Simulation summary

1. V2RhC (space group P63/mmc), (11-20) surface, 7.1 Å film: hybrid DFT (HSE06) vacuum work function 3.80 eV
2. La3PdGe3 (space group Imm2): PET-OMat-S (machine-learned potential) G_Hill 23.88 GPa, Hill Young's modulus E_H 63.61 GPa, isotropic Poisson ratio (VRH) 0.332, longitudinal acoustic velocity (polycrystalline average) 3.733 km s⁻¹, S-wave velocity of the polycrystalline material 1.871 km s⁻¹, Debye characteristic temperature from elastic data 211.5 K
3. ordered InP0.125As0.375Sb0.5 (space group Pm), neutral As_{In} defect (site 8 of 8), 32-atom cell, from the pure elements: MS0 (remark: doubtful: it includes the strain energy of another functional's geometry) E_f 1.55 eV
4. PdNiAu2Sn6 (space group P21/c), (010) surface, 6.4 Å film: DFT (r2SCAN) E_surf 0.56 J m-2
5. CaMgGa3 (space group I-4m2): DFT (PBEsol) softest optical mode frequency at q = 0 (negative if unstable) 89.20 cm-1
6. Ti2CrRh (space group P4/mmm), (110) surface, 4.2 Å film: DFT (r2SCAN) near-Fermi-level density of states (DOS, window half-width ≈ 0.2 eV) 1.365 states/eV per atom
7. double perovskite Sr2AlNbO6, In_{Nb} defect, 1 in 4: r2SCANh calculated E_gap (HOMO-LUMO) 0.000 eV
8. Ta2BSe2, P_{Se} defect in a sheet, 1 in 14: r2SCAN+D3(BJ)-ATM (remark: doubtful) vacuum work function 5.24 eV
9. FeB-type YCu, neutral Va_{Cu} defect, 32-atom cell: HSEsol near-Fermi-level density of states (DOS, window half-width ≈ 0.4 eV) 0.598 states/eV per atom
10. La2Pt4ZnGa3 (space group P-4m2), neutral Pt_{La} defect, 30-atom cell: hybrid DFT (HSE06) near-Fermi-level density of states (DOS, window half-width ≈ 0.4 eV) 0.467 states/eV per atom
11. Hf3TiBi2P2 (space group P3m1): DFT (r2SCAN) near-Fermi-level density of states (DOS, window half-width ≈ 0.4 eV) 0.332 states/eV per atom
12. ScRh3 (space group Pm-3m), (311) facet, 4.7 Å film: DFT (r2SCAN) vacuum work function 4.47 eV
13. YBiSe (space group P4/nmm): DFT (PBEsol) (remark: doubtful: the k-mesh, or the interpolation on it, may be too coarse) near-Fermi-level density of states (DOS, window half-width ≈ 0.4 eV) 0.145 states/eV per atom
14. CsK2Br3 (space group Immm), (010) facet, 10.3 Å film: DFT (r2SCAN) ionization energy 6.07 eV
15. ordered Zr0.5Hf0.5O2 (space group I4_1/a): DFT (PBEsol) K_0 198 GPa
16. Pb4Sn4Te5Se3 (space group Cm): SOGGA11 (remark: doubtful: it includes the strain energy of another functional's geometry) ΔH_mix relative to PbSnSe2 (P21/m) and PbSnTe2 (P21/m) 65.56 meV atom⁻¹
17. ordered Hf0.5Ti1.5C (space group P6_3/mmc), neutral Hf_{Ti} defect (3-fold site), 48-atom cell: r2SCAN+SOC near-Fermi-level density of states (DOS, window half-width ≈ 0.4 eV) 0.578 states/eV per atom
18. La2Si2O7 (space group C2/m), (110) facet, 5.7 Å film: hybrid DFT (HSE06) E_surf 0.92 J m-2
19. In3Ga3AlSb7 (space group Cm), neutral H_{i} defect, 42-atom cell, from the pure elements: DFT (r2SCAN) E_f 1.26 eV
20. Ba2Pt (space group R-3m), (11-20) facet, 6.8 Å film: SevenNet-l3i5 (machine-learned potential) E_surf 0.33 J m-2
21. Fr2PdH6 (space group Fm-3m): HISS calculated largest energy gap near the Fermi level 4.771 eV, calculated E_gap (HOMO-LUMO) 4.771 eV
22. CdHg5Te6 (space group P31m): DFT (PBEsol) K_0 41 GPa
23. 2H-ZnSe, Pt_{Zn} defect, 1 in 18: DFT (r2SCAN) total spin magnetic moment of the cell 2 μ_B, largest atomic spin magnetic moment 0.884 μ_B
24. HfAuAg, (110) film, about 8 Å thick: HISS vacuum work function 4.52 eV